| Formula | Symmetry | Case | Method | Remark | Result | experiment |
|---|---|---|---|---|---|---|
| KAsH | P1 | - | GGA-PBEsol | - | cell length a 4.922 Å; length of lattice vector b 5.802 Å; lattice parameter c 6.287 Å; ρ_calc 2.471 g/cc; average nearest-neighbor distance ⟨dNN⟩ 1.940 Å; average As nearest-neighbor distance 1.572 Å | - |
| Cr2NbMoN4 | P3m1, #156 | - | HSE | - | density of states N(E) averaged over approximately EF ± 0.4 eV 0.368 states/eV per atom | - |
| Cs2TlAs | Amm2, #38 | (010) surface plane, 8.4 Å film | HLE16 | - | ionisation energy 2.49 eV | - |
| NbPd8 | I4/mmm, #139 | - | SevenNet-l3i5 (machine-learned potential) | - | volume per atom 15.6 Å3/atom | - |
| Na2PtI6 | R-3, #148 | ultrathin sheet, 2 layers | rev-vdW-DF2 | - | electron affinity χ 5.14 eV | - |
| Hg3SSe2 | Cc, #9 | (010) surface plane, 19.3 Å film | HSEsol | - | electron affinity χ 5.24 eV | - |
| BaIr2BP | I4mm, #107 | aluminum substituting for boron, 1 in 5 | TM | - | density of states N(E) averaged over approximately EF ± 0.4 eV 0.285 states/eV per atom | - |
| Ni7Al | I4/mmm, #139 | - | GGA-PBEsol | - | elastic constant C13 178.3 GPa; elastic constant C33 298.8 GPa; elastic constant C44 143.6 GPa; maximum site-projected spin moment 0.494 Bohr magnetons; VRH Poisson's ratio 0.299; polycrystalline longitudinal sound velocity 6.404 km s⁻¹ | - |
| zirconium triiodide (ZrI3) | P6_3/mcm, #193 | tellurium substituting for iodine, 16.7% Te | r²SCAN+D3(BJ) | - | cell length a 7.279 Å; lattice parameter c 6.726 Å; ⟨d⟩ from the doped site to its 2 NNs 2.778 Å; relative change in volume per atom 0.769 % | - |
| La2PtAl | R3m, #160 | - | HSE12 | - | density of states N(E) averaged over approximately EF ± 0.2 eV 0.700 states/eV per atom; mean Fermi velocity ⟨vF⟩ 3.713 10⁵ m/s | - |
| MgMnBi2S4Br2 | C2/m, #12 | - | HSE | not the ground state | maximum site-projected spin moment 4.566 Bohr magnetons | - |
| BaIrO3 | P63mc | (11-20) surface, 11.4 Å film | HSE | - | calculated E_gap 0.00 eV | bulk BaIrO3 (9R, C2/m): optical gap = 0.15 eV (single crystal, approximate, gap opening below the 180 K magnetic transition) |
| DyWB4 | Pbam, #55 | (010) surface plane, 5.8 Å film | GGA-PBEsol | - | calculated E_gap 0.00 eV | - |
| Mg2Zn2SnSiO8 | C2/m | - | TPSS | doubtful: it includes the strain energy of another functional's geometry | E_f -2.14 eV/atom | - |
| Mg3Ag2Ga9 | Immm, #71 | - | PET-OMAD-S (machine-learned potential) | - | bulk elastic modulus 62 GPa | - |
| Sr3CaPd2Ni2As8 | Cm, #8 | - | LDA | - | density of states N(E) averaged over approximately EF ± 0.4 eV 0.387 states/eV per atom | - |
| Zr3N2 | C2/m, #12 | titanium substituting for zirconium (site 1 of 2), 1 in 21 | HSE | - | density of states N(E) averaged over approximately EF ± 0.4 eV 0.347 states/eV per atom | - |
| Fe2CoAl | F-43m, #216 | (110) surface plane, 9.9 Å film | GGA-PBEsol | - | density of states N(E) averaged over approximately EF ± 0.2 eV 0.911 states/eV per atom; spin polarization around the Fermi energy -42.36 %; maximum site-projected spin moment 2.564 Bohr magnetons | - |
| Ni2ZrGe2 | P4/nmm, #129 | (100) surface plane, 3.8 Å film | r²SCAN+rVV10 | - | density of states N(E) averaged over approximately EF ± 0.2 eV 0.849 states/eV per atom | - |
| AlPSe3 | C2/m, #12 | neutral antisite selenium on the phosphorus sublattice, 30-atom cell, from the pure elements | HSE06+D3(BJ) | doubtful: it includes the strain energy of another functional's geometry | ΔEf 0.73 eV | - |
| Ti6Al2N | Fm-3m, #225 | neutral aluminum vacancy, 36-atom cell, from the pure elements | r²SCAN+D3(BJ)-ATM | - | ΔEf 4.12 eV | - |
| SrAg6F8 | R-3, #148 | sulfur substituting for fluorine (7-fold site), 1 in 16 | HSE12s | doubtful: the run may have ended in a false, metastable or unconverged electronic or spin state | calculated maximum gap around the Fermi energy 1.717 eV; calculated energy of the lowest unoccupied state relative to the highest occupied state 0.000 eV; maximum site-projected spin moment 0.276 Bohr magnetons | - |
| Sc4IrPt2Zn | R-3m, #166 | neutral antisite platinum on the iridium sublattice, 32-atom cell, from the pure elements | r²SCAN | - | ΔEf -0.39 eV | - |
| rhombohedral chromium(III) chloride | R-3, #148 | ultrathin sheet, 2 layers | vdW-DF-cx | - | mh* (harmonic average over directions) 2.631 m_e; maximum site-projected spin moment 2.955 Bohr magnetons | - |
| ordered In0.5Ga0.5S | P2_1/m, #11 | (010) surface plane, 11.0 Å film | vdW-DF3-opt1 | doubtful: it includes the strain energy of another functional's geometry | surface energy γ 0.35 J/m2 | - |
| rutile iridium oxide | - | lutetium substituting for iridium, 1 in 8 | BLYP | - | energy of substitution -6.06 eV | - |
| Ca2Ni3CuSi2 | P3m1 | neutral Si vacancy (next to 3 Cu and 3 Ni), 32-atom cell | GGA-PBEsol | - | density of states N(E) averaged over approximately EF ± 0.4 eV 0.543 states/eV per atom | - |
| MgCu6O8 | Fm-3m | - | HSE | - | density of states N(E) averaged over approximately EF ± 0.4 eV 0.345 states/eV per atom | - |
| Ta3W4 | I4/mmm | (001) surface, 11.3 Å film | HSE12 | doubtful: it includes the strain energy of another functional's geometry | surface energy γ 3.52 J/m2 | - |
| CoPt2 | I4_1/amd, #141 | (110) surface plane, 8.0 Å film | MEAM (force field) | - | surface energy γ 2.29 J/m2 | - |
| Y2Co2Sn | P2/m, #10 | - | r²SCAN | - | magnetic moment 0.41 Bohr magnetons per atom | - |
| Ti2Ni2Al | P4/mbm | (101) surface, 9.6 Å film | r²SCAN | - | work function Φ 3.67 eV | - |